SnGe5 (Pmm2), P substituting for Ge (site 4 of 7), 1 in 20
functional: HSE06
density of states within about 0.4 eV of the Fermi level: 0.145 states/eV per atom

Nb-Mn-Ru compound Nb3Mn2Ru (P4/mmm), W_Nb (next to 8 Mn and 6 Nb), substituted fraction x = 1/12
functional: HSE12
density of states within about 0.4 eV of the Fermi level: 0.357 states/eV per atom

zirconium titanium cobalt selenide Zr3Ti3CoSe2 (P-62m), Cl_Se, x_Cl = 25%
functional: HSE06
density of states within about 0.4 eV of the Fermi level: 0.490 states/eV per atom

Mg-V-Ru compound MgVRu2 (P4/mmm), neutral Va_Ru, cell size N_atoms = 32
functional: PBEsol
density of states within about 0.4 eV of the Fermi level: 0.736 states/eV per atom

HfTiNi2Cu2Ga2 (P-4m2), neutral v_Cu, cell size N_atoms = 32
functional: HISS
density of states within about 0.4 eV of the Fermi level: 0.317 states/eV per atom

Ca2Pd4SnGe3 (P-4m2)
functional: PBEsol
density of states within about 0.4 eV of the Fermi level: 0.490 states/eV per atom

gallium selenide Ga3Se4 (P-43m)
functional: PBEsol
density of states within about 0.4 eV of the Fermi level: 0.374 states/eV per atom

Sc-Zn-In compound Sc3Zn2In (P4/mmm), Ti_Sc (8-fold site), substituted fraction x = 1/12
functional: PBEsol
density of states within about 0.4 eV of the Fermi level: 0.761 states/eV per atom
largest spin moment on one atom: 0.117 μB